{"compound": "InCl(PH3) + Cl channel of gas-phase InCl2(PH3) dissociation", "method": "B2GP-PLYP-D3(BJ)//ωB97X-D3(BJ)", "remark": "not checked against measurements", "ΔE_diss(0 K) [eV]": 2.02}
{"compound": "gas-phase dissociation IrCp(CO)(NH3) → IrCp(CO) + NH3", "method": "ωB97M-V//ωB97X-D3(BJ)", "remark": "not checked against measurements; a ground state's spin is unsure", "ΔE_diss(0 K) [eV]": 1.52}
{"compound": "gas-phase dissociation AlCl2(StBu) → AlCl(StBu) + Cl", "method": "B2GP-PLYP-D3(BJ)//ωB97X-D3(BJ)", "remark": "not checked against measurements", "ΔE_diss(0 K) [eV]": 4.93}
{"compound": "BFI + F channel of gas-phase BF2I dissociation", "method": "CCSD(T)//ωB97X-D3(BJ)", "remark": "not checked against measurements", "ΔE_diss(0 K) [eV]": 7.09}
{"compound": "gas-phase dissociation MgEtCl → MgCl + C2H5", "method": "ωB97M-V//ωB97X-D3(BJ)", "remark": "not checked against measurements", "ΔE_diss(0 K) [eV]": 2.49}
{"compound": "the gas-phase dissociation SnH(SiH3) → SnH + SiH3", "method": "B2GP-PLYP-D3(BJ)//ωB97X-D3(BJ)", "remark": "not checked against measurements", "ΔE_diss(0 K) [eV]": 2.19}
{"compound": "SbBr + F channel of gas-phase SbFBr dissociation", "method": "PBE0-D3(BJ)//ωB97X-D3(BJ)", "remark": "not checked against measurements", "ΔE_diss(0 K) [eV]": 4.21}
{"compound": "gas-phase dissociation GaMeI2 → GaI2 + CH3", "method": "B2GP-PLYP-D3(BJ)//ωB97X-D3(BJ)", "remark": "not checked against measurements", "ΔE_diss(0 K) [eV]": 2.91}
{"compound": "bond scission in a free Nb(SH)4 molecule to form Nb(SH)3 and SH", "method": "PBE0-D3(BJ)//ωB97X-D3(BJ)", "remark": "not checked against measurements", "ΔE_diss(0 K) [eV]": 3.48}
{"compound": "the gas-phase dissociation SiH2(OMe2) → SiH2 + Me2O", "method": "PBE0-D3(BJ)//ωB97X-D3(BJ)", "remark": "not checked against measurements", "ΔE_diss(0 K) [eV]": 0.87}
{"compound": "gas-phase dissociation WOF4(OMe2) → WF4(OMe2) + O", "method": "B2GP-PLYP-D3(BJ)//ωB97X-D3(BJ)", "remark": "not checked against measurements", "ΔE_diss(0 K) [eV]": 7.65}
{"compound": "gas-phase dissociation Ta(NEt)F3 → Ta(NEt)F2 + F", "method": "r2SCAN-D4//ωB97X-D3(BJ)", "remark": "not checked against measurements", "ΔE_diss(0 K) [eV]": 6.52}
{"compound": "the gas-phase dissociation Mo(C6H6)(CO)3 → Mo(CO)3 + C6H6", "method": "ωB97M-V//ωB97X-D3(BJ)", "remark": "not checked against measurements", "ΔE_diss(0 K) [eV]": 2.65}
{"compound": "gas-phase dissociation MgH(NEtMe) → Mg(NEtMe) + H", "method": "CCSD(T)//ωB97X-D3(BJ)", "remark": "not checked against measurements", "ΔE_diss(0 K) [eV]": 3.00}
{"compound": "bond scission in a free TaCl4(NSi2H6) molecule to form TaCl4 and NSi2H6", "method": "ωB97M-V//ωB97X-D3(BJ)", "remark": "not checked against measurements", "ΔE_diss(0 K) [eV]": 3.82}
{"compound": "gas-phase dissociation TiCp2Me2 → TiCpMe2 + Cp", "method": "ωB97M-V//ωB97X-D3(BJ)", "remark": "not checked against measurements", "ΔE_diss(0 K) [eV]": 3.06}